First-principles data

1. TiSi$_{2}$ (Cmcm, #63), Al$_{\mathrm{Ti}}$: PBEsol (remark: not checked against measurements) formation energy relative to the most stable Al site in the extreme Ti-rich limit, where a native defect has zero formation energy 4.01 eV, formation energy relative to the most stable Al site in the extreme Si-rich limit, where a native defect has zero formation energy 0.23 eV, formation energy above that of the most favorable Al site, for chemical potentials at the middle of their allowed range 2.12 eV
2. MoSi$_{2}$ (I4/mmm, #139), Al$_{\mathrm{Mo}}$: r²SCAN (remark: not checked against measurements; may not be converged with the cell's size) formation energy relative to the most stable Al site in the extreme Mo-rich limit, where a native defect has zero formation energy 7.43 eV, formation energy relative to the most stable Al site in the extreme Si-rich limit, where a native defect has zero formation energy 0.00 eV, formation energy above that of the most favorable Al site, for chemical potentials at the middle of their allowed range 3.00 eV
3. RuSi (Pm-3m), Al on Si's site: r²SCAN (remark: not checked against measurements) formation energy relative to the most stable Al site in the extreme Ru-rich limit, where a native defect has zero formation energy 0.00 eV, formation energy relative to the most stable Al site in the extreme Si-rich limit, where a native defect has zero formation energy 0.00 eV, formation energy above that of the most favorable Al site, for chemical potentials at the middle of their allowed range 0.00 eV
4. CoSi$_{2}$ (Fm-3m, #225), Al$_{\mathrm{i}}$: r²SCAN (remark: not checked against measurements) formation energy relative to the most stable Al site in the extreme Co-rich limit, where a native defect has zero formation energy 1.05 eV, formation energy relative to the most stable Al site in the extreme Si-rich limit, where a native defect has zero formation energy 0.58 eV, formation energy above that of the most favorable Al site, for chemical potentials at the middle of their allowed range 0.81 eV
5. ZrSi$_{2}$ (Cmcm, #63), Al$_{\mathrm{Si}}$, Si 4c site with nearest-neighbor Si at 2.60 Å: RPBE (remark: not checked against measurements) formation energy relative to the most stable Al site in the extreme Zr-rich limit, where a native defect has zero formation energy 0.00 eV, formation energy relative to the most stable Al site in the extreme Si-rich limit, where a native defect has zero formation energy 0.20 eV, formation energy above that of the most favorable Al site, for chemical potentials at the middle of their allowed range 0.00 eV